Simulation summary

* Ru(CH3C(O)CHC(CH2)O)(acac)2 adsorbed on Ru(0001), acac: acetylacetonate: rev-vdW-DF2 (remark: this method missed its lab check; close to its periodic image, so may depend on the cell's size) E_form using solid Ru and CH4, H2O and H2 gases as references 12.62 eV